| compound | theory | remark | result |
|---|---|---|---|
| individual iron adatom on the surface of monolayer 1T-SnS2 | r²SCAN+rVV10 | - | adatom–S bond length (shortest) at the most stable site 2.21 Å; perpendicular height over the clean surface's highest atom, in the most favorable site 0.26 Å; Bader charge q in the most favorable site 0.67 e; magnitude of the adatom's Hirshfeld magnetic moment (spin only) at the lowest-energy site 2.25 μ_B |
| a single Ta adatom on monolayer 1T-ZrS2 | r²SCAN+rVV10 | may depend on the cell and k-mesh | nearest-neighbour distance to S at the saddle point for the most facile hop 2.28 Å; height above the topmost atom of the clean surface at the saddle point of the lowest-barrier hop 0.32 Å; Bader charge at the transition state of the lowest-barrier hop 1.16 e; adatom spin moment magnitude (Hirshfeld) at the lowest-barrier hopping saddle point 0.05 μ_B |
| individual sulfur adatom on the surface of monolayer 1T-PtS2 | r²SCAN+rVV10 | - | adatom–S bond length (shortest) at the most stable site 1.92 Å; perpendicular height over the clean surface's highest atom, in the most favorable site 1.86 Å; Bader charge q in the most favorable site -0.11 e; magnitude of the adatom's Hirshfeld magnetic moment (spin only) at the lowest-energy site 0.00 μ_B |